{"formula": "In₂Ga₆N₇As", "sg": "P3m1, trigonal", "case": "V_N× defect (site 4 of 7), 48-atom cell", "xc": "r²SCAN", "mean radial displacement of the defect's first coordination shell (positive outward) [Å]": -0.063, "largest displacement of a host atom [Å]": 0.359}
{"formula": "AgCu₄Bi", "sg": "F4̄3m, cubic", "case": "Ni_Cu defect, 1 in 16", "xc": "MS0", "D(E) averaged from about 0.4 eV below to about 0.4 eV above E_F [states/eV per atom]": 0.339}
{"formula": "Sn₂S₃Se", "sg": "P3m1, trigonal", "xc": "rev-vdW-DF2", "computed largest gap near E_F [eV]": 0.537, "computed occupied-unoccupied gap [eV]": 0.537}
{"formula": "SrTe₃(100)", "sg": "P4̄2₁m, tetragonal", "case": "7.8 Å film", "xc": "PBEsol", "mean nearest-neighbour distance [Å]": 3.068, "separation of the film's two opposite outermost atomic planes [Å]": 6.880, "minimum nearest-neighbour distance [Å]": 2.940}
{"formula": "Mg₂PbSe₂Te", "sg": "Cmc2₁, orthorhombic", "xc": "r²SCAN", "remark": "doubtful: the result may have an error that comes from the set-up or the analysis", "electron effective mass [m0]": 0.53}
{"formula": "AcOH", "sg": "R3̄m, rhombohedral", "case": "Acᵢ× defect, 24-atom cell", "xc": "PBEsol", "largest displacement of a host atom [Å]": 0.284}
{"formula": "In₁₀N₂As₃PSb₄", "sg": "Pm, monoclinic", "xc": "PBEsol", "density [g cm⁻³]": 5.775, "mean nearest-neighbour distance [Å]": 2.530, "cell length a [Å]": 7.353, "b lattice parameter [Å]": 4.248, "unit cell dimension c [Å]": 17.83, "β (conventional cell) [deg]": 97.86}
{"formula": "Ta₁₁Ru", "sg": "Immm, orthorhombic", "xc": "HSE06", "D(E) averaged from about 0.4 eV below to about 0.4 eV above E_F [states/eV per atom]": 0.848}
{"formula": "Rb₂Ti₆O₁₃", "sg": "C2/m, monoclinic", "case": "V_O× defect (site 6 of 7), 42-atom cell, from the pure elements", "xc": "SevenNet-l3i5 (machine-learned potential)", "formation energy [eV]": 5.52}
{"formula": "Sc₃ZnO", "sg": "P6₃/m, hexagonal", "case": "N_O defect, 1 in 6", "xc": "HSE06", "remark": "doubtful", "substitutional energy [eV]": 1.93}
{"formula": "Sr4CaCdP2Bi2", "sg": "P4/mmm", "xc": "SevenNet-l3i5 (machine-learned potential)", "heat of formation [eV/atom]": -0.85}
{"formula": "YRh₃P", "sg": "I4mm, tetragonal", "case": "Ag_Rh defect (12-fold site), 1 in 15", "xc": "r²SCAN", "substitutional energy [eV]": 1.05}